Computed values

crystal; symmetry; case; theory; remark; result
NH₃* → NH₂* + H* on Mo(110) precovered with 12.5 CO/nm²; -; 1.12 nm² cell; harmonic transition-state theory on r²SCAN+rVV10//rev-vdW-DF2; "the same calculation in rev-vdW-DF2 missed its lab check on clean surfaces' barriers; the products may have a lower form, or attract"; common logarithm of the rate constant of the back reaction in s⁻¹ per site, at 300 °C and unit coverages 5.4
amorphous InGaZnO4; -; "O atom (bonded to 2 In and 1 Ga; 3.80 Å from the defect) at an O vacancy (charge 0; the missing O was bonded to 3 In; nearest metals In at 1.7 Å, In at 1.8 Å, In at 2.1 Å, Zn at 3.1 Å and In at 3.2 Å)"; LAK on r²SCAN geometries; "such values missed their lab check; a learned potential made the glass"; nuclear quadrupole coupling constant C_Q of ¹⁷O 5.33 MHz
amorphous SiO₂ with 4.1 OH/nm²; -; "reaction [C2H3O2]* + Ru(cymene)(chd) → [C2H3O2]Ru(cymene)* + chd (Ru(cymene)(chd) = (1,3-cyclohexadiene)(p-cymene)ruthenium) at a full inhibitor layer of acetic acid (bound by AcOH + OH* → C2H3O2* + H2O; 3.4 per nm²), 1.45 nm² cell"; rev-vdW-DF2//r²SCAN+rVV10; "not checked against measurements; one patch of a glass that a learned potential made; the slab has a lower form"; reaction energy from the separated reactants to the separated products 2.66 eV
amorphous In-Ga-Zn oxide (In:Ga:Zn = 2:1:1); -; O atom (bonded to 3 In at 2.01 to 2.13 Å), defect-free, quenched sample 7; DFT-r2SCAN; "such values missed their lab check; a learned potential made the glass"; "nuclear quadrupole coupling constant C_Q of ¹⁷O 4.77 MHz; η (EFG) 0.40"
Gd/Ta-codoped Hf₀.₅Zr₀.₅O₂ in the antipolar Pbca phase, 3.12 cation% Gd and 3.12 cation% Ta; -; stress-free, one quasi-random Hf15Zr15GdTaO64 cell; r²SCAN+rVV10; not checked against measurements; "minimum pseudocubic lattice parameter 5.019 angstrom; intermediate pseudocubic lattice parameter 5.073 angstrom; longest pseudocubic lattice constant 5.244 angstrom"
m-Hf₀.₅Zr₀.₅O₂ (111) slab in vacuum (P21/c, 8 cation layers); -; Hf and Zr in alternate planes, bare; one-shot HSE06 on r²SCAN+rVV10 orbitals and geometries; "this method missed its lab check; the k-mesh can miss a band edge"; E_vac − E_VBM(bulk) averaged over both surfaces 8.04 eV
amorphous In-Ga oxide (In:Ga = 1:2); -; "Ga atom (bonded to 6 O; to 5 O without the defect; 4.00 Å from the defect) at an O vacancy holding two H (charge +2; as one H on metal and a hydroxyl; the missing O was bonded to 1 In and 2 Ga; nearest metals Ga at 1.8 Å, In at 2.1 Å, Ga at 2.2 Å, In at 3.3 Å and Ga at 3.6 Å)"; LAK on r²SCAN geometries; "such values missed their lab check; a learned potential made the glass; the structure isn't a minimum in HSE06"; ⁷¹Ga NMR quadrupolar coupling parameter C_Q -8.9 MHz
bond cleavage in C₂H₆* yielding C₂H₅* and H* on the Mo/N-terminated (001) facet of β-phase Mo₂N; -; -; harmonic transition-state theory on r²SCAN+rVV10//rev-vdW-DF2; the same calculation in rev-vdW-DF2 missed its lab check on barriers; "log10 of the forward rate coefficient in s⁻¹ at 200 °C 5.5; log10 of the forward rate coefficient in s⁻¹ at 300 °C 6.6; log10 of the forward rate coefficient in s⁻¹ at 400 °C 7.4; common logarithm of the rate constant of the back reaction in s⁻¹ per site, at 300 °C and unit coverages 5.4; common logarithm of the reaction probability per molecule striking the surface from the gas at 300 °C -4.5"
TiN(001)/m-HfO₂(010)/TiN(001) (+3.7 O/nm²); -; "Hf atom (bonded to 6 O at 2.06 to 2.19 Å; 2.6 Å from the defect's centre; 2.9 Å into the monoclinic HfO2(010) from the electrode's outer plane) at interstitial H (2.2 Å into the monoclinic HfO2(010) from the electrode's outer plane) in a stack"; PBEsol ΔSCF on r²SCAN geometries; "atoms' shifts narrowly missed their lab check; one small model of the interface; the shift's zero is unsure by a few tenths of an eV; the frozen core made Hf's shifts 21% too large in test molecules"; "Hf 4f core-level shift relative to the mean binding energy 3 to 5.5 Å from the metal in defect-free monoclinic HfO₂(010) 0.20 eV; Hf 4f initial-state BE shift relative to the average for atoms between 3 and 5.5 Å from the metal in pristine monoclinic HfO₂(010) 0.34 eV; final-state contribution to the Hf 4f core-level shift relative to the average line 3 to 5.5 Å from the metal in defect-free monoclinic HfO₂(010) -0.14 eV"
gas-phase reaction Si(CH3)3(N(CH3)2) + B(OH)(OSiH3)2 → Si(CH3)3(OB(OSiH3)2) + HN(CH3)2; -; "second reactant: a molecular model of boron's hydroxyl; surface modeled: silica"; transition-state theory with Eckart tunneling on PBE0-D3(BJ)//ωB97X-D3(BJ); "not checked against measurements; part of the path wasn't followed, so the barrier may be higher"; "log10 of the high-pressure-limit rate constant (cm³ molecule⁻¹ s⁻¹) at 100 °C -22.1; log10 of the high-pressure-limit rate constant (cm³ molecule⁻¹ s⁻¹) at 200 °C -20.9; log10 of the high-pressure-limit rate constant (cm³ molecule⁻¹ s⁻¹) at 300 °C -20.1; log10 of the high-pressure-limit rate constant (cm³ molecule⁻¹ s⁻¹) at 400 °C -19.6"
amorphous Al2O3 with 7.2 OH per nm²; -; "tetrakis(dimethylamido)hafnium adsorbed on a full inhibitor layer of acetylacetone (enol) (bound by Hacac + OH* → C5H7O2* + H2O; 3.6 per nm²), less one molecule per cell,, 1.11 nm² cell"; rev-vdW-DF2//r²SCAN+rVV10; "not checked against measurements; one patch of a glass that a learned potential made; the slab has a lower form"; non-dissociative adsorption energy (negative if bound) -0.61 eV
amorphous In-Zn oxide (In:Zn = 1:1); -; "O atom (bonded to 2 In and 2 Zn; 3.01 Å from the defect) at interstitial H (charge -1; as a hydroxyl; nearest metals Zn at 2.3 Å, In at 2.5 Å, In at 2.6 Å, In at 2.8 Å and In at 2.8 Å)"; DFT-r2SCAN; "such values missed their lab check; a learned potential made the glass; metals trap two of the electrons, and in HSE06 such forms are almost never as stable as charge +1; includes a lasting rearrangement of the glass"; "nuclear quadrupole coupling constant C_Q of ¹⁷O 3.50 MHz; η (EFG) 0.59"
the gas-phase reaction Nb(NEtMe)5 → Nb(NHMe)(NEtMe)4 + C2H4; -; -; r²SCAN-D4//PBE0-D3(BJ); not checked against measurements; single-step barrier height in enthalpy at 298 K 274.6 kJ/mol
m-ZrO₂ (010) slab in vacuum (P21/c, 6 cation layers); -; with 1 × (O added as a peroxide) on each face per 27 Å² cell; one-shot HSE06 on r²SCAN+rVV10 orbitals and geometries; "this method missed its lab check; the k-mesh can miss a band edge"; E_vac − E_VBM(bulk) averaged over both surfaces 8.83 eV
adsorbed PF₂ on Co/Si-terminated CoSi(100); -; -; RPBE//rev-vdW-DF2; the same calculation in rev-vdW-DF2 missed its lab check; ΔE_f (vs. HF(g), PH₃(g), H₂(g)) -1.08 eV
Si dangling-bond defect (nearest neighbors: two O, one Si) near the Si₀.₇₅Ge₀.₂₅(110)/SiO₂ interface with the Si₀.₇₅Ge₀.₂₅ epitaxially strained to Si; -; 1.4 Å into the amorphous SiO2 from interface 1, total charge 0, reaction: Si• + HCl → Si-Cl + H; r²SCAN+rVV10; "one path at one site in one model; not checked against measurements"; "energy barrier from the initial state to the transition state 0.58 eV; reverse reaction barrier 0.62 eV; E_FS − E_IS -0.05 eV"
electron-impact dissociative attachment of CH₂FO gas forming HCOF and H⁻; -; parent molecule: fluoromethoxy radical; PBE0-D3(BJ)//ωB97X-D3(BJ); not checked against measurements; thermochemical threshold at 0 K -0.03 eV
gas-phase electron-impact dissociative ionization e + AsOCl → AsCl⁺ + O + 2e; -; -; ωB97M-V//ωB97X-D3(BJ); not checked against measurements; thermochemical threshold at 0 K 13.99 eV
amorphous Ga-Zn oxide (Ga:Zn = 1:5); -; "Zn atom (neighbours O at 1.94, 1.95, 2.09 and 2.26 Å; nearest metal Zn at 2.78 Å; 2.32 Å from the defect) at an O vacancy (charge +1; the missing O was bonded to 4 Zn; nearest metals Zn at 1.8 Å, Zn at 2.3 Å, Zn at 2.5 Å, Zn at 2.7 Å and Zn at 3.1 Å)"; HSE06 on r²SCAN geometries; "not checked against measurements; a learned potential made the glass; it may ionize in a larger cell; the isotropic part lacks core polarization; this form is never the stable one in HSE06"; "isotropic ⁶⁷Zn hyperfine coupling constant 14.6 MHz; principal ⁶⁷Zn hyperfine coupling constant of smallest magnitude 12.6 MHz; principal value of A(⁶⁷Zn) with the second-largest magnitude 13.5 MHz; ⁶⁷Zn hyperfine principal value (largest in magnitude) 17.6 MHz"
Sm-doped antipolar orthorhombic Pbca HfO₂ with 18.8% Sm on the cation sites and 4.69% charge-compensating O vacancies on the O sites; -; stress-free, one quasi-random Hf26Sm6O61 cell; HSE06 on r²SCAN+rVV10 geometries; "not checked against measurements; a more distorted form of the stress-free antipolar phase is lower; 4f levels left out"; computed VBM–CBM gap (counting any defect levels) 5.45 eV
clean InP (110); -; "reaction Zn(CH3)2(g) → ZnCH3* + CH3* (dissociative adsorption; ZnCH3 goes to the P atom and CH3 to the In atom) at two top atoms that surface each other across a trough (bare In and bare P), 1.47 nm² cell"; r²SCAN+rVV10; -; "Bader charge of the reacting In atom at the transition state 0.99 e; Bader charge of the reacting P atom at the transition state -0.96 e; Bader charge of the reacting Zn atom at the transition state 0.82 e; Bader charge of the reacting C atom at the transition state -0.53 e"
amorphous Si₃N₄, surface groups: 4.3 NH₂/nm² + 4.3 NH/nm²; -; "reaction N-H* + Ru(C6H6)(chd) → N-Ru(C6H6)(chd·H)* (Ru(C6H6)(chd) = (benzene)(1,3-cyclohexadiene)ruthenium) at a full inhibitor layer of acetylacetone (enol) (bound by Hacac + NH2* → C5H7O2* + NH3; 3.4 per nm²), less one molecule per cell,, 1.16 nm² cell"; HSE06-D3(BJ)//r²SCAN+rVV10; "not checked against measurements; a spectator ligand has slipped on or left its metal; its edge-sharing tetrahedra may be unusually reactive; one patch of a glass that a learned potential made; the slab has a lower form"; reaction energy from the separated reactants to the adsorbed products 1.43 eV
gaseous SeHBr; -; name: bromohydridoselenium; ωB97X-D3(BJ); -; "Se–H distance 1.465 angstrom; Se–Br distance 2.303 angstrom; Br–Se–H angle 94 °"
homogeneous gas reaction TiCl₄ + H → TiCl₃ + HCl (abstraction by H); -; -; transition-state theory with Eckart tunneling on PBE0-D3(BJ)//ωB97X-D3(BJ); not checked against measurements; "log10 of the high-pressure-limit rate constant (cm³ molecule⁻¹ s⁻¹) at 100 °C -11.9; log10 of the high-pressure-limit rate constant (cm³ molecule⁻¹ s⁻¹) at 200 °C -11.5; log10 of the high-pressure-limit rate constant (cm³ molecule⁻¹ s⁻¹) at 300 °C -11.1; log10 of the high-pressure-limit rate constant (cm³ molecule⁻¹ s⁻¹) at 400 °C -10.9"
bare Ru(0001) slab; -; "reaction AlCl3 → AlCl2* + Cl* at a full inhibitor layer of aniline (bound by aniline → C6H6N* + ½ H2; 1.9 per nm²), less one molecule per cell,, 1.57 nm² cell"; rev-vdW-DF2//r²SCAN+rVV10; not checked against measurements; "apparent barrier (transition state vs. separated reactants) -2.43 eV; transition-state energy relative to the adsorbed state 0.03 eV; ΔE_TS, inhibited minus uninhibited surface, each at its best site -0.17 eV; reaction energy from the separated reactants to the adsorbed products -2.85 eV"
wurtzite ZnO; P63mc; vacancy of Zn next to interstitial H, charge -1, Cs symmetry, local vibrational mode: the 3rd highest of 5 found about its light atoms, a bend or wag of H across its bond to O; DFT-r2SCAN; further local modes may be missing; "fractional contribution of the defect's hydrogen atom to the kinetic energy of the mode 0.91; fraction of the mode's kinetic energy on one O atom 0.98 Å from the defect H atom 0.07; angle between the c axis and the displacement of the defect H atom 84 °"
the reaction CH3CHCHC* → CH2CHCHC* + H* on Rh(111); -; -; rev-vdW-DF2; -; "C-H bond length in the transition state (breaking bond) 1.16 angstrom; TS imaginary mode frequency with a frozen slab (absolute value) 171 cm-1; total net Bader charge of the adsorbed species in the TS geometry -0.30 e; ZPE(TS) − ZPE(reactant state) -0.05 eV"
bond cleavage in gaseous NSi₂H₆⁻ yielding SiH₃NSiH₂⁻ and a neutral H atom; -; parent molecule: disilylaminyl radical; ωB97M-V//ωB97X-D3(BJ); not checked against measurements; dissociation energy (T = 0 K) 3.73 eV
gas-phase ligand-exchange reaction MoI₄ + AlCl₃ → MoClI₃ + AlCl₂I; -; -; collision-limit rate theory on PW6B95-D3(BJ)//ωB97X-D3(BJ); "not checked against measurements; no saddle was found, and the real rate may be far lower"; "log10 of an upper limit on the rate constant (cm³ molecule⁻¹ s⁻¹) at 100 °C in the high-pressure limit -11.5; log10 of an upper limit on the rate constant (cm³ molecule⁻¹ s⁻¹) at 200 °C in the high-pressure limit -10.8; log10 of an upper limit on the rate constant (cm³ molecule⁻¹ s⁻¹) at 300 °C in the high-pressure limit -10.4; log10 of an upper limit on the rate constant (cm³ molecule⁻¹ s⁻¹) at 400 °C in the high-pressure limit -10.1"
F⁻ formation from gas-phase IrFCl₂⁻ by neutral loss of IrCl₂; -; -; ωB97M-V//ωB97X-D3(BJ); not checked against measurements; dissociation energy (T = 0 K) 3.19 eV
amorphous HfO₂ with 6.7 OH/nm²; -; inhibitor layer of butyl(dimethylamino)dimethylsilane (bound by SiMe2(nBu)(NMe2) + H* → SiC6H15* + C2H7N), 1.19 nm² cell, 0.8 molecules per nm²; r²SCAN+rVV10; one patch of a glass that a learned potential made; "covered area fraction (van der Waals spheres) 0.39; diameter of the largest opening between the molecules 6.4 angstrom; mean z_top of the molecules above the surface 4.3 angstrom"
the reaction cyclo[CCH2CH2CHCHCHCH2CH]* → cyclo[CCCH2CH2CHCHCHCH2]* + H* on Al/Ir-terminated IrAl(110); -; -; harmonic transition-state theory on optB88-vdW//rev-vdW-DF2; the same calculation in rev-vdW-DF2 missed its lab check on barriers; "log10 of the forward rate coefficient in s⁻¹ at 200 °C 13.0; log10 of the forward rate coefficient in s⁻¹ at 300 °C 13.1; log10 of the forward rate coefficient in s⁻¹ at 400 °C 13.1; common logarithm of the rate constant of the back reaction in s⁻¹ per site, at 300 °C and unit coverages 6.2"